CCSD(T)//ωB97X-D3(BJ) predicts that the gas-phase dissociative ionization e⁻ + Fe(O2CH) → Fe⁺ + O2CH + 2 e⁻ (remark: not checked against measurements; a ground state's spin is unsure) has an Eth (thermochemical, 0 K) of 11.81 eV.

PBEsol on HSE06 geometries gives P on Si's site next to P on Si's site in β-Si3N4 (space group P63/m) (charge -1, spin 1/2, about C1 symmetry, nucleus: P with 4 N at 1.54 to 1.70 Å, part of the defect, 4.57 Å from the atom with the most spin) (remark: this charge is never the stable one; the isotropic part lacks core polarization; in a test radical the isotropic part was over 25% off the all-electron value) an isotropic component of the phosphorus-31 hyperfine tensor of -0.32 MHz and a ³¹P dipolar HFC A_dip (A∥ = A_iso + 2A_dip) of 0.26 MHz.